1. Ba6ZnHf(BO3)6 [R-3]: HSE06 calculated minimum direct band gap 6.30 eV